Crystal  Symmetry  System  Theory  Remark  Net moment [μB per atom]
Pt3Ni  R-3m  (11-20) surface, 4.1 Å film  HSE03  -  0.75
MoMnGaC (molybdenum manganese gallium carbide)  P$\bar{3}$m1  (11$\bar{2}$0)-oriented surface, 7.4 Å film  PBEsol  -  0.52
Li$_{6}$Ce$_{2}$Bi$_{3}$As (lithium cerium bismuth arsenide)  Cm  -  PBEsol  -  0.16
Ti$_{7}$WO$_{16}$ (titanium tungsten oxide)  P1  -  HSE06  -  0.08
Ti-W-Mn compound Ti$_{5}$WMn$_{4}$  P4/mmm  (110)-oriented surface, 6.3 Å film  r2SCAN  doubtful  0.49
ordered Hf$_{0.75}$Ti$_{0.25}$Au  Fmm2  -  HSE06  -  0.28
Cr-Mn-Ni compound CrMn$_{2}$Ni  P4/mmm  (110)-oriented surface, 8.2 Å film  r2SCAN  doubtful  1.11
K$_{2}$CuVSe$_{4}$ (potassium copper vanadium selenide)  Fddd  (100)-oriented surface, 4.2 Å film  HISS  -  0.25
VPt2S3Se3  Cm  -  rev-vdW-DF2  -  0.11
CaMg6Gd  P-6m2  -  PBEsol  -  0.99
Sc$_{3}$Mn$_{2}$IrGe$_{3}$ (scandium manganese iridium germanide)  Amm2  -  N12  -  0.38
FeNi6  I4/mmm  (100) surface, 6.1 Å film  PBEsol  -  0.99
Mn-Ga compound Mn$_{2}$Ga$_{5}$  -  (100) slab, about 9 Å thick, with In for the outermost Ga  r2SCAN  -  0.87
Sr2CuSi2O7  P-421m  -  PBEsol  -  0.08
LaCu2F6  C2/m  (010) surface, 6.1 Å film  HISS  -  0.11
Mn-Ga-Sn compound MnGaSn  I4/mmm  (001)-oriented surface, 18.3 Å film  PBEsol+SOC  -  0.75